Simulation summary

LAK gives spinel Mg2VO4 (spins ferromagnetic) a highest spin moment of any atom of 1.022 μ_B.
MS2 predicts that a two-dimensional (2D) nanosheet of cobalt(II) bromide (CoBr2) (+3% biaxial strain in its plane) has a highest spin moment of any atom of 2.518 μ_B, a strain energy per atom of 11.11 meV/atom and an average in-plane stress σ2D (+ tensile, − compressive) of 1.471 N/m.